compound & symmetry & case & method & remark & result \\
\hline
alpha-quartz SiO2 & P3221 & S on O's site next to interstitial F, in its lowest form at each charge & hybrid DFT (HSE06) & it may have changed its form; not checked against measurements & E_form(ε_biax = +2%) − E_form(ε_biax = 0), (001) plane, q = -1, EF = EV -329 meV \\
zircon-type HfO4Si & - & La–H defect pair (La_Hf–H_i), in its lowest form at each charge & hybrid DFT (HSE06) & the supercell may bias an open shell's anisotropy; a charge isn't stable at this strain; not checked against measurements & E_form(ε_biax = +2%) − E_form(ε_biax = 0), (001) plane, q = +1, EF = EV -575 meV \\